crystal  symmetry  theory  remark  result
Tb2NiMnO6  P21/c  r2SCAN+U  -  mean spins with what they induce (Ni) 2 μB; mean spins with what they induce (Mn) 3 μB
O6Ra2RuSr  Fm-3m, #225  r2SCAN  With all its spins parallel, the crystal lies 11 meV per spin above this order in r2SCAN, which is far more than in the model. So its spins don't follow the model, and none of these values can be relied on  mean spins with what they induce (Ru) 1.92 μB
Co2F6Ni  P4_2/mnm, #136  r2SCAN+U  -  mean spins with what they induce (Ni) 2 μB; mean spins with what they induce (Co) 3 μB
Co2Ga2La  I4/mmm, #139  r2SCAN  With all its spins parallel, the crystal lies 77 meV per spin above this order in r2SCAN, which is far less than in the model. So its spins don't follow the model, and none of these values can be relied on  mean spins with what they induce (Co) 0.85 μB